DFT results

| Formula | System | Theory | Remark | Transition-state level, with the zero of energy at the separated reactants [eV] |
|---|---|---|---|---|
| O-Ru(EtCp)*-modified a-SiO2 (4.1 OH per square nanometre), the chemisorbed product of O-H* + Ru(EtCp)(NC4H4) → O-Ru(EtCp)* + pyrrole | reaction Ru(EtCp)* + H2 → RuH* + EtCpH, supercell area of 1.45 nm² | r²SCAN+rVV10 | not checked against measurements; from a constrained structure, not a true saddle; one patch of a glass that a learned potential made; the precursor's own reaction is doubtful; the reference surface relaxed to a lower form; the slab has a lower form | 0.69 |